formula & space group & functional & volume per atom [Å³/atom] \\
\hline
rhombohedral GeIn2LiSb & R3m & r2SCAN+rVV10 & 26.3 \\